compound; symmetry; method; result
trigonal YNaGeCl6; P-31c; r2SCAN+rVV10 shifted to the HSE06 gap; "n∞ 1.88; high-frequency dielectric constant ε∞ 3.52; n(589 nm) 1.93; Δn (long-wavelength limit) 0.056; optical anisotropy Δn (589 nm) 0.065; Abbe no. 24"
K2AgCl4; P4/mmm; r2SCAN+rVV10 shifted to the HSE06 gap; "n∞ 1.97; high-frequency dielectric constant ε∞ 3.86; n(589 nm) 1.23; Δn (long-wavelength limit) 0.538; optical anisotropy Δn (589 nm) 0.569; direct-transition absorption onset at α = 1 × 10⁴ cm⁻¹ 1.69 eV"